nickel nitride Ni8N [Fm-3m], (111) facet, outermost layer a half-occupied layer of N, subsurface 4 Ni by DFT-r2SCAN -> surface energy 1.91 J/m²
neodymium rhodium silicide NdRhSi3 [I4mm], (100) facet, outermost layer NdRhSi3, subsurface NdRhSi3 by DFT-r2SCAN -> surface energy 1.22 J/m²
strontium iron phosphide SrFe2P2 [I4/mmm], (103) facet, outermost layer Fe, subsurface P by DFT-r2SCAN -> surface energy 0.89 J/m²
La5Tl3 intermetallic [I4/mcm], (101) facet, outermost layer La, subsurface Tl by DFT-r2SCAN -> surface energy 0.79 J/m²
Gd2Cu(SO4)2(TeO3)2 (010) [P-1], outermost layer O, subsurface O and GdSO2Te by DFT-r2SCAN -> surface energy 0.36 J/m²
Ca2CuGe2 [C2/m], (010) surface, ending in Ca2CuGe2 over Ca2CuGe2 by DFT-r2SCAN -> surface energy 1.15 J/m²
cubic Ca3N2 (111), outermost layer 3 Ca, subsurface 3 Ca and 3 Ca by DFT-r2SCAN -> surface energy 0.78 J/m²
Fe2O2(TeO3) [P21/c], (100) surface, ending in O over Te by r2SCAN+U -> surface energy 0.67 J/m²
rubidium tin chloride Rb2SnCl6 [Fm-3m], (111) facet, outermost layer RbCl3, subsurface Sn by r2SCAN+rVV10 -> surface energy 0.16 J/m²
Ba2MgB6O12 (10-11) [R-3], outermost layer O, subsurface O and 2 B by DFT-r2SCAN -> surface energy 0.64 J/m²
Sr2Mn3As2O2 (114) [I4/mmm], outermost layer a half-occupied layer of Mn, subsurface SrAs by DFT-r2SCAN -> surface energy 1.00 J/m²
Pb3P2S8 (100) [P213], outermost layer S (out of 3 S), subsurface S, Pb, 2 S (out of 3 S) and P by r2SCAN+rVV10 -> surface energy 0.34 J/m²
barium nickel silicide BaNi2Si2 [Cmcm], (001) facet, outermost layer a half-occupied layer of Ba, subsurface Si by DFT-r2SCAN -> surface energy 0.85 J/m²
Ca2PN3 (021) [Cmce], outermost layer Ca, subsurface N, Ca (out of CaN), N (out of CaN), P, N and Ca by DFT-r2SCAN -> surface energy 1.51 J/m²
triple perovskite Ba3CoNb2O9 (01-12), outermost layer a half-occupied layer of O, subsurface BaNbO by r2SCAN+U -> surface energy 0.94 J/m²
CoRu [Pmma], (101) surface, ending in Co over Ru by DFT-r2SCAN -> surface energy 2.67 J/m²
Sc2MgZr intermetallic [P4/mmm], (100) facet, outermost layer a half-occupied layer of MgZr, subsurface 2 Sc by DFT-r2SCAN -> surface energy 1.42 J/m²
praseodymium copper germanide PrCuGe2 [Cmcm], (001) facet, outermost layer PrCuGe2, subsurface PrCuGe2 by DFT-r2SCAN -> surface energy 0.95 J/m²
cobalt palladium telluride CoPd2Te2 [Ibam], (110) facet, outermost layer Pd, subsurface Te by DFT-r2SCAN -> surface energy 0.86 J/m²
Ti2AlN [R-3m], (10-11) surface, ending in half a plane of Al over Ti by DFT-r2SCAN -> surface energy 2.14 J/m²
RbBaTaS4 [Pnma], (100) surface, ending in S (out of BaS) over Ba by r2SCAN+rVV10 -> surface energy 0.52 J/m²
palladium boride Pd3B [P6322], (10-10) facet, outermost layer a half-occupied layer of Pd, subsurface Pd2B by DFT-r2SCAN -> surface energy 1.70 J/m²
yttrium gallium nitride Y3GaN [Pm-3m], (110) facet, outermost layer a half-occupied layer of Y, subsurface YGaN by DFT-r2SCAN -> surface energy 1.34 J/m²
strontium gallium arsenide Sr3Ga2As4 [C2/c], (10-1) facet, outermost layer Ga, subsurface As by r2SCAN+rVV10 -> surface energy 0.59 J/m²
lithium tantalum oxide Li5TaO5 [C2/m], (010) facet, outermost layer Li5TaO5, subsurface Li5TaO5 by DFT-r2SCAN -> surface energy 0.77 J/m²
Ba6Y2W3O18 [R-3m], (10-14) surface, ending in Ba over O by DFT-r2SCAN -> surface energy 0.95 J/m²
V7Al45 intermetallic [C2/m], (100) facet, outermost layer a half-occupied layer of V, subsurface Al by DFT-r2SCAN -> surface energy 1.49 J/m²
chalcopyrite BeSiN2 (110), outermost layer BeSiN2, subsurface BeSiN2 by DFT-r2SCAN -> surface energy 2.72 J/m²
Li2Sn5 intermetallic [P4/mbm], (100) facet, outermost layer a half-occupied layer of Sn, subsurface Sn and Li by DFT-r2SCAN -> surface energy 0.46 J/m²
Ba4WN4Cl2 (100) [P21/m], outermost layer Ba, subsurface N by r2SCAN+rVV10 -> surface energy 0.56 J/m²
RhSbS (210) [P213], outermost layer S, subsurface S and 2 Rh by DFT-r2SCAN -> surface energy 1.46 J/m²
gadolinium molybdenum oxide Gd2Mo2O7 [I41/a], (100) facet, outermost layer a half-occupied layer of O, subsurface a half-occupied layer of GdMo, a half-occupied layer of O and GdMoO3 by r2SCAN+U -> surface energy 1.35 J/m²